Calculated properties

| formula | space group | case | method | remark | result |
|---|---|---|---|---|---|
| one H atom on free-standing single-layer 1H-WS2 with an opposite-face S divacancy of minimal separation | - | - | HSE06-D3(BJ) on r²SCAN+rVV10 geometries | barely checked against measurements | BE at the most stable site (vs. gas-phase atom, positive if bound) 2.60 eV; E_ads(½ H2) at the deepest site -0.34 eV; energy relative to an adatom on the pristine sheet, at its deepest site -2.20 eV |
| diamond cubic Si | Fd-3m | interstitial Re, charge 0, spin 1/2, about D2 symmetry, nucleus: Si with 4 Si at 2.35 to 2.39 Å and 1 Re at 2.72 Å, 2.72 Å from the atom with the most spin, mean of 2 alike, the higher in axial coupling's size of 2 such | DD-PBE0 on HSE06 geometries | - | local spin population from Voronoi analysis 0.012 electrons |